{"compound": "CaMgPH", "space_group": "R3̄m, no. 166", "system": "+2% biaxial strain parallel to (0001), zero out-of-plane strain", "method": "hybrid DFT (HSE06)", "calculated bandgap [eV]": 2.09}
{"compound": "MgAuF5", "space_group": "P-1", "method": "AM05", "calculated minimum direct energy gap [eV]": 1.980}
{"compound": "NbOBrI₂", "space_group": "C2/m, no. 12", "system": "(010) in-plane biaxial strain of +0.5%", "method": "r2SCAN+D3(BJ)", "directionally averaged hole effective mass (harmonic mean) [mₑ]": 1.090, "strain energy [meV atom⁻¹]": 0.060, "half-trace of the in-plane stress tensor (compression negative) [GPa]": 0.165}
{"compound": "Mg₅BeNiSe₈", "space_group": "Immm, no. 71", "method": "PET-MAD-S 1.6 (machine-learned potential)", "remark": "without LO-TO splitting", "highest-frequency Γ mode without LO–TO splitting [cm⁻¹]": 379}
{"compound": "Co₂Pt₇", "space_group": "P3̄1m, no. 162", "method": "hybrid DFT (HSE06)", "near-Fermi-level density of states (DOS, window half-width ≈ 0.2 eV) [states/eV per atom]": 0.450, "spin polarisation of the electronic states near the Fermi level [%]": -24.30, "maximum local spin moment [μB]": 2.471}
{"compound": "Cd5Sn3", "space_group": "P4/mmm", "method": "DFT (r2SCAN)", "near-Fermi-level density of states (DOS, window half-width ≈ 0.2 eV) [states/eV per atom]": 0.378}
{"compound": "LiScNbCoCu₂Al₃", "space_group": "Pm, no. 6", "method": "hybrid DFT (HSE06)", "formation energy per atom [eV/atom]": -0.19}
{"compound": "LuSiO", "space_group": "R3̄m, no. 166", "system": "strained +2.25% in shear between [112̄0] and [11̄00]", "method": "SevenNet-l3i5 (machine-learned potential)", "strain energy [meV atom⁻¹]": 1.097, "tangential stress [GPa]": 0.982}
{"compound": "Sc₂FeCo₃", "space_group": "R3̄m, no. 166", "system": "(0001) in-plane biaxial strain of +0.8%", "method": "hybrid DFT (HSE06)", "total magnetic moment per atom [μ_B/atom]": 0.86}
{"compound": "WSn2S5Se", "space_group": "P3m1", "method": "r2SCAN+SOC", "near-Fermi-level density of states (DOS, window half-width ≈ 0.2 eV) [states/eV per atom]": 0.163}
{"compound": "La6Mn2InGaS14", "space_group": "P3", "system": "spins alternating (0001) planes", "method": "rMS-RPBEl", "calculated minimum direct energy gap [eV]": 1.944}
{"compound": "Ti2Co3Al", "space_group": "P4/mmm", "method": "hybrid DFT (HSE06)", "remark": "doubtful: it includes the strain energy of another functional's geometry", "formation energy per atom [eV/atom]": -0.56}